Computed values

1. C12H10Cl2HgN2O4 in #2, -3% equibiaxial strain in (001): HSE06+D3 maximum first-shell Hg–neighbour separation r_max 2.926 Å
2. MgHgTe2 in Pmn21: HSE06 hybrid DFT maximum first-shell Hg–neighbour separation r_max 2.852 Å
3. Hg2PbBi5 in #8, +2.4% equibiaxial strain in (010): DFT (PBEsol) maximum first-shell Hg–neighbour separation r_max 4.022 Å, (010) out-of-plane strain -3.183 %
4. Sn4Hg2S3Te3 in #6, external pressure of 4 GPa: HSE06 hybrid DFT maximum first-shell Hg–neighbour separation r_max 2.465 Å, (V − V0)/V0 -8.015 %
5. mercury(I) sulfate in #13, +1.2% equibiaxial strain in (001): r2SCAN+D3(BJ) maximum first-shell Hg–neighbour separation r_max 2.230 Å, (001) out-of-plane strain -1.532 %
6. Ag2HgGeSe4 in #31, +1% equibiaxial strain in (001): r2SCAN meta-GGA maximum first-shell Hg–neighbour separation r_max 2.741 Å, (001) out-of-plane strain -0.842 %
7. Cd2HgZnS4 in #6, +3% equibiaxial strain in (001): r2SCAN meta-GGA maximum first-shell Hg–neighbour separation r_max 2.586 Å, (001) out-of-plane strain -3.164 %
8. ordered Zn0.25Hg0.75P2 in #12, -0.75% equibiaxial strain in (100): r2SCAN+D3(BJ) maximum first-shell Hg–neighbour separation r_max 2.486 Å, (100) out-of-plane strain 0.463 %
9. Hg3MgS4 in Amm2: HSE06 hybrid DFT maximum first-shell Hg–neighbour separation r_max 2.572 Å
10. Cs2HgSe2 in #12, -1.2% equibiaxial strain in (001): DFT (PBEsol) maximum first-shell Hg–neighbour separation r_max 2.429 Å, (001) out-of-plane strain 1.055 %
11. Cd2Hg3S2Te3 in #44, external pressure of 3 GPa: r2SCAN meta-GGA maximum first-shell Hg–neighbour separation r_max 3.094 Å, (V − V0)/V0 -4.933 %
12. Hg4ZnSe4Te in #44, +1% equibiaxial strain in (001): r2SCAN meta-GGA maximum first-shell Hg–neighbour separation r_max 2.813 Å, (001) out-of-plane strain -1.443 %
13. HgGaCl4 in #2, ε_[100] = +2.4%, uniaxial: HSE06+D3 maximum first-shell Hg–neighbour separation r_max 2.573 Å, mean ε_trans -0.435 %
14. ordered HgS0.2Te0.8 in #44: r2SCAN meta-GGA maximum first-shell Hg–neighbour separation r_max 2.877 Å
15. wurtzite-stannite Ag2HgSnSe4, ε_[001] = -1%, uniaxial: r2SCAN meta-GGA maximum first-shell Hg–neighbour separation r_max 2.716 Å, mean ε_trans 0.358 %
16. Pb2ZnHgTe4 in #10, external pressure of 3 GPa: r2SCAN meta-GGA maximum first-shell Hg–neighbour separation r_max 3.014 Å, (V − V0)/V0 -5.412 %